GGA-PBEsol gives CsPo [Pbam] a volume of 44.7 Å³/atom. HSE gives monoclinic Zn2CdMg3Se6 [Cm, #8] a computed band gap of 2.72 eV. HSE predicts that tetragonal Zn4FeZr5 [P4/mmm, #123] has a net magnetic moment of 0.04 μB/atom. vdW-DF-C09 predicts that orthorhombic HgYCsSe3 [Cmcm, #63] (+1.5% uniaxial deformation along [010]) has a hole mass (harmonic mean over directions) of 0.436 m_e. rVV10 predicts that C6H9N3S2 [P21] (+3% biaxial strain in the (001) plane) has a mean electron effective mass of 2.12 m_e. HSE gives tetragonal SnAu5Mg [P4/mmm, #123] a lowest optical phonon at the zone centre (negative if imaginary) of 50.24 cm⁻¹. GGA-PBEsol predicts that monoclinic ordered Zr0.5Ti0.5N [Cm, #8] has a density of states within about 0.4 eV of the Fermi level of 0.389 states/eV per atom and an energy relative to the C2 order of -8.519 meV/atom. PET-OMat-S (machine-learned potential) gives orthorhombic CoTa2B2 [Immm, #71] a bulk modulus of 262 GPa. r2SCAN+D3(BJ) gives monoclinic C5H5BO4 [P2_1/c, #14] (biaxial ε_∥ = +1.2%, (001) plane) a longest distance from B to its first shell of neighbours of 1.363 Å. RS-DDH gives Cs2AlGaC4O12 [P-1] (+1% uniaxial strain along [100]) a computed smallest direct gap of 7.956 eV and a median energy of the optical transitions of 16.90 eV. r2SCAN+SOC predicts that tetragonal Au3AgPd20 [I4/mmm, #139] has a computed band gap of 0.00 eV. PBEsol+SOC gives L12 Ni3Sn [Pm-3m] (+1% biaxial strain in the (001) plane, other dimensions held) a mean Fermi velocity of 1.405 10⁵ m/s.